Calculated properties

Within r2SCAN+rVV10, K2BaThTe4 [P2/m] is found to have an electron mass (along b) of 0.43 m_e, an electron mass (along [101]) of 0.70 m_e and an electron mass (along [10−1]) of 3.6 m_e.
Within r2SCAN+U, MnTaO4 [P2/c] is found to have an electron mass (at 13° from [10−1]) of 1.1 m_e, an electron mass (at 17° from [101]) of 2.2 m_e and an electron mass (along b) of 2.5 m_e.
Na2TlPuI6 [R3] was studied in r2SCAN+rVV10, where its electron mass (in the ab plane) equals 31 m_e and its electron mass (along c) equals 24 m_e.
Within r2SCAN+rVV10, C7H13NO2 [P-1] is found to have an electron mass (at 2° from [1−10]) of 1.3 m_e, an electron mass (at 16° from [110]) of 5.1 m_e and an electron mass (at 3° from the normal to the ab plane) of 31 m_e.
Ca2AsPO7 [Cm] was studied in DFT-r2SCAN, where its electron mass (at 10° from [10−1]) equals 0.50 m_e, its electron mass (along b) equals 0.64 m_e and its electron mass (at 21° from the normal to the ab plane) equals 0.66 m_e.
Within r2SCAN+U, Na4Sc3MoO8 [R-3m] is found to have an electron mass (in the ab plane) of 1.3 m_e and an electron mass (along c) of 2.4 m_e.
Within DFT-r2SCAN, Na2Sm2Ti3O10 [I4/mmm] is found to have an electron mass (in the ab plane) of 0.42 m_e.
Within DFT-r2SCAN, Ag5AlF8 [I-4] is found to have an electron mass (in the ab plane) of 0.51 m_e and an electron mass (along c) of 0.64 m_e.